Au3 Bi2 Cs3 (R$\bar{3}$m) by r2SCAN meta-GGA => density 7.55 g/cm³, energy above competing phases -20 meV/atom, cohesive energy 2.58 eV/atom
V3Cr3Ge2 (R3m) by r2SCAN meta-GGA => net moment 0.84 μB per atom
Li1 O3 Sc2 (Cmmm) by r2SCAN meta-GGA => shear modulus 119 GPa, Young's modulus 291 GPa
Fe9 Sn1 (P$\bar{1}$) by r2SCAN meta-GGA => largest atomic moment 2.82 μB, magnetisation 2.18 T, size of the spin polarisation at Fermi level 44 %, lead of parallel spins over the best other order 101 meV per magnetic atom
Nb1 O1 Sc1 Se3 (P4$_{2}$/mmc) by r2SCAN+rVV10 => net moment 0.00 μB per atom
Co2RuBe3 (C2/m), (100) surface by r2SCAN meta-GGA => surface energy 2.65 J/m²
Al1 As3 In2 (Cmc2$_{1}$) by r2SCAN+rVV10 => net moment 0.00 μB per atom
germanium diphosphide (Pbam) by r2SCAN meta-GGA => volume 22.6 Å³ per atom
Al2 Ba1 O5 Pd1 (Cmcm) by r2SCAN meta-GGA => density 5.24 g/cm³, energy above competing phases 84 meV/atom, cohesive energy 5.69 eV/atom
S1 Sb4 Te2 (R$\bar{3}$m) by rev-vdW-DF2 => volume 30.2 Å³ per atom
Cu12Mo3O16(SO4)5 (Pm) by r2SCAN+U => energy of formation -1.32 eV per atom
TiAg (P-3m1) by r2SCAN meta-GGA => net moment 0.00 μB per atom
BaFe3AsO7 (R-3m) by r2SCAN+U => density 3.94 g/cm³, energy above competing phases 122 meV/atom
ZrTi3Mn8 (P3m1) by DFT (PBEsol) => bulk modulus 232 GPa
Co1 Mg1 Te3 (Pmn2$_{1}$) by r2SCAN+rVV10 => volume 23.7 Å³ per atom
Mg3 O19 Pd5 Ti3 (P$\bar{1}$) by r2SCAN+U => net moment 0.00 μB per atom
C2 O6 Zr1 (P$\bar{1}$) by r2SCAN+rVV10 => density 3.07 g/cm³, energy above competing phases 50 meV/atom, cohesive energy 6.42 eV/atom
Hf1 Ta2 W4 (R3) by r2SCAN meta-GGA => net moment 0.00 μB per atom
S2 Sb2 Te1 (R3m) by r2SCAN+rVV10 => bulk modulus 37 GPa
S5 Sb2 Zn2 (Cmc2$_{1}$) by r2SCAN+rVV10 => density 4.29 g/cm³, energy above competing phases 60 meV/atom, cohesive energy 3.25 eV/atom
Ga2 La1 Rh2 (P4/nmm) by r2SCAN meta-GGA => density 8.53 g/cm³, energy above competing phases 12 meV/atom, cohesive energy 4.98 eV/atom, states at Fermi level 0.46 per eV per atom
BeWN2 (Pnnm) by AFQMC on the volume (with the RPA's size correction and r2SCAN's curve) => bulk modulus by AFQMC 253 GPa, volume by AFQMC 8.87 Å³ per atom
zinc-blende Ge$_{0.5}$Si$_{0.5}$ by HSE06 hybrid DFT => net moment 0.00 μB per atom
Bi4 Ca1 Fr4 Sr3 (Pm) by r2SCAN+rVV10 => shear modulus 11.2 GPa, Young's modulus 28.5 GPa
Al1 Ge1 Mg1 N3 (Cc) by r2SCAN meta-GGA => volume 11.3 Å³ per atom
Fe1 O5 Sc1 Ta1 (Cmc2$_{1}$) by r2SCAN+U => net moment 0.00 μB per atom
CaB2H8 (C2) by HSE06 hybrid DFT => calculated least direct gap 5.14 eV
HfVO4 (I41/a) by r2SCAN meta-GGA => energy of formation -3.18 eV per atom
Co3 Mn1 Se4 (Cm) by r2SCAN+rVV10 => density 5.21 g/cm³, energy above competing phases 61 meV/atom, cohesive energy 4.05 eV/atom
Ge1 O4 Tc1 (I4$_{1}$md) by r2SCAN meta-GGA => largest altermagnetic splitting 0.80 eV, mean altermagnetic splitting 0.162 eV, lead of the best altermagnetic order over the best other 21.4 meV per magnetic atom
TiVO4 (Cmmm) by r2SCAN+U => net moment 0.00 μB per atom
B2 K3 Nb2 O12 Os1 (Amm2) by r2SCAN meta-GGA => bulk modulus 161 GPa